Simulation summary

BaLaCl4 (C2/c) was studied in r2SCAN+rVV10, where its quadrupole coupling size (La) equals 38.9 MHz and its highest NQR line (La) equals 8.29 MHz.
Within r2SCAN+rVV10 shifted to the HSE06 gap, Cs2HgSnCl6 (Fm-3m) is found to have a refractive index at long wavelengths of 2.24, an electronic permittivity of 5.03, a refractive index at 589 nm of 5.17, an onset of direct absorption at 1 per μm of 2.10 eV, a theoretical onset above band gap of 0.91 eV and an onset of direct absorption at 10 per μm of 2.10 eV.
Within r2SCAN, Sc2BiS (R-3m) is found to have a volume of 21.9 Å³/atom.
NbAu8 (I4/mmm) was studied in r2SCAN, where its volume equals 17.8 Å³/atom.
Ba2TmReO6 (Fm-3m) was studied in r2SCAN, where its bulk modulus equals 161 GPa.
Within r2SCAN, Rb2Ba2NpO6 (C2/m) is found to have an electron density of states mass of 5.3 m_e, an effective density of conduction states at 300 K of 3e+20 per cm³, a distance to the next conduction band of its spin of 0.00 eV, a distance to the conduction bottom of the other spin of 0.10 eV, a hole density of states mass of 24 m_e and an effective density of valence states at 300 K of 3e+21 per cm³.
C14H32B2MnO18 (P-1) was studied in r2SCAN+rVV10, where its electron mass (along c) equals 1.2 m_e, its electron mass (at 6° from a) equals 13 m_e and its electron mass (at 5° from the normal to the ac plane) equals 45 m_e.
Within r2SCAN, MnInCrSe3 (Cmcm) is found to have a states at the Fermi level per eV per atom of its element (Mn 3d) of 0.14, a states at the Fermi level per eV per atom of its element (In 5s) of 0.14, a states at the Fermi level per eV per atom of its element (In 5p) of 0.033, a states at the Fermi level per eV per atom of its element (Cr 3d) of 0.26 and a states at the Fermi level per eV per atom of its element (Se 4p) of 0.14.
Within r2SCAN, Ca2Rh3In (R-3m) is found to have a width of hyperbolic range of 0.00 eV and a mean interband ε2 from 800 to 2500 nm of 44.
Sc2ZrIr9 (P4/mmm) was studied in r2SCAN, where its interband ε2 (3 eV) equals 18 and its interband ε2 (5 eV) equals 12.
Within r2SCAN, EuAlSn (P63/mmc) is found to have a plasma frequency of 1.84 eV, a rms Fermi velocity of 4.27 ×10⁵ m/s, a resistivity times mean free path of 67.4 ×10⁻¹⁶ Ω m², a lowest plasma frequency of 1.40 eV, a highest plasma frequency of 2.02 eV and a resistivity times mean free path along best axis of 55.9 ×10⁻¹⁶ Ω m².
Within r2SCAN, La6InGe2 (Immm) is found to have a mean Bader charge (La) of 0.86 e, a mean Bader charge (In) of -1.94 e and a mean Bader charge (Ge) of -1.60 e.
Within r2SCAN+U, Ca2MnIrO6 (C2/m) is found to have a mean Bader charge (Ca) of 1.61 e, a mean Bader charge (Mn) of 1.93 e, a mean Bader charge (Ir) of 1.89 e and a mean Bader charge (O) of -1.17 e.
Cs2SrAs2O7 (C2/c) was studied in r2SCAN, where its hole mass (along b) equals 7.6 m_e, its hole mass (at 3° from a) equals 8.4 m_e and its hole mass (at 3° from the normal to the ab plane) equals 31 m_e.
Fe2NbAl (P4/mmm) was studied in r2SCAN, where its plasma frequency equals 2.84 eV, its rms Fermi velocity equals 3.35 ×10⁵ m/s, its resistivity times mean free path equals 23.1 ×10⁻¹⁶ Ω m², its lowest plasma frequency equals 2.70 eV, its highest plasma frequency equals 3.10 eV and its resistivity times mean free path along best axis equals 20.5 ×10⁻¹⁶ Ω m².
Y4Ni3In16 (P4/mmm) was studied in r2SCAN, where its mean Bader charge (Y) equals 1.49 e, its mean Bader charge (Ni) equals -0.50 e and its mean Bader charge (In) equals -0.28 e.
RbPaTe2 (R-3m) was studied in HSE06, where its theoretical band gap equals 0.00 eV.
Co2Ni4Cu (R-3m) was studied in r2SCAN, where its bulk modulus equals 211 GPa.
USe2Cl2 (C2/m) was studied in r2SCAN+rVV10, where its electrons per atom (filled shells, U 6d) equals 2.2, its electrons per atom (filled shells, U 5f) equals 2.9, its band centre from the valence band top (filled shells, U 5f) equals -0.50 eV, its electrons per atom (filled shells, Se 4p) equals 4.1, its band centre from the valence band top (filled shells, Se 4p) equals -2.51 eV and its electrons per atom (filled shells, Cl 3p) equals 5.3.
CaAgIn6 (P4/mmm) was studied in r2SCAN, where its nearest neighbours (In–In) equals 2.74 Å, its nearest neighbours (Ag–In) equals 2.87 Å and its nearest neighbours (Ca–In) equals 3.65 Å.
Within r2SCAN+rVV10, K2NpZr2S6 (C2/m) is found to have a field gradient Vzz (K) of -1.99 ×10²¹ V/m², a field gradient's asymmetry (K) of 0.13, a quadrupole coupling size (K) of 2.91 MHz, a highest NQR line (K) of 1.46 MHz, a field gradient Vzz (Zr) of -1.05 ×10²¹ V/m² and a field gradient's asymmetry (Zr) of 0.33.
K2LiPt2O6 (C2/m) was studied in r2SCAN, where its resistivity times mean free path along worst axis equals 481 ×10⁻¹⁶ Ω m² and its spin polarisation of current equals -93 %.
Within r2SCAN, Ni3GeS (Pmc21) is found to have an energy of formation of -0.32 eV/atom.
Within r2SCAN, LaPt4Al6 (P-6m2) is found to have a states at the Fermi level of 0.38 per eV per atom.
RbCmSe2 (R-3m) was studied in r2SCAN+rVV10, where its band centre from the valence band top (filled shells, Se 4p) equals -1.53 eV.
Sr5W2N7 (P-1) was studied in r2SCAN, where its gap slope with pressure equals -2.0 meV/GPa, its theoretical gap slope with log volume equals 0.14 eV, its theoretical least direct gap slope with log volume equals -0.39 eV and its hydrostatic bulk modulus equals 71.4 GPa.
Within r2SCAN+rVV10, GeH3Cl (Cmc21) is found to have a mean electron mass of 0.57 m_e.
Within r2SCAN, TaNbVW (Pmmm) is found to have a states at Fermi level with spin-orbit coupling of 0.76 per eV per atom and a cohesive energy with spin-orbit coupling of 6.56 eV/atom.
Within r2SCAN+rVV10, C2H18N8O8P2 (P-1) is found to have a bulk modulus of 19 GPa.
Within r2SCAN, TiMn2Fe (F-43m) is found to have a plasmonic quality −ε1/ε2 at 633 nm of 0.03, a sunlight absorbed by an opaque piece of 37 %, a daylight through a 10 nm film of 15 % and a mean interband ε2 from 800 to 2500 nm of 54.
Within r2SCAN, KAu3In4 (P4/mmm) is found to have a unscreened plasma energy of free electrons of 5.53 eV, a least unscreened plasma energy over polarisations of 4.25 eV, a lowest plasmon of 9.33 eV, a plasmonic quality −ε1/ε2 at 633 nm of 1.2, a sunlight absorbed by an opaque piece of 27 % and a daylight through a 10 nm film of 27 %.
TaW8Mo3 (C2/m) was studied in r2SCAN, where its resistivity times mean free path along worst axis equals 10.3 ×10⁻¹⁶ Ω m².